Calculated properties

VMo2 in C2/m by HSE06 => heat of formation -0.14 eV per atom